Simulation summary

* CaPtP (space group Pmc21, No. 26): r2SCAN+rVV10 average volume per atom 20 Å^3/atom
* Cu6WSiSe8 (space group F-43m, No. 216): HSE06 calculated electronic band gap 1.7 eV
* Sr3Mg3CuCd2 (space group P-62m, No. 189): a learned potential, at 300 K with vibrations, on a structure that the potential relaxed and DFT didn't volume at 300 K from a machine-learned potential including vibrational effects 29.34 Å^3/atom
* Y2Rh3GeH2 (space group R-3m, No. 166): r2SCAN magnetic moment 0.0 μB/atom